DFT results

| Compound | System | Method | Remark | E$_{rel}$ at s = 0.15 Å (reference: s = 0) [meV per 4-atom cell] | E$_{rel}$ at s = 0.37 Å (reference: s = 0) [meV per 4-atom cell] | E$_{rel}$ at s = 0.56 Å (reference: s = 0) [meV per 4-atom cell] | E$_{rel}$ at s = 0.82 Å (reference: s = 0) [meV per 4-atom cell] | E$_{rel}$ at s = 0.99 Å (reference: s = 0) [meV per 4-atom cell] |
|---|---|---|---|---|---|---|---|---|
| single GeSe sheet adopting the SnS crystal structure | at -2% strain along the armchair axis with the other axis held, uniform polarization reversal at fixed lattice, s is the path length over all atoms | r2SCAN+rVV10 | not checked against measurements; the gap closes away from the polar form, so it's sensitive to the k-mesh | 33.3 | 232.5 | 328.3 | 227.9 | 210.4 |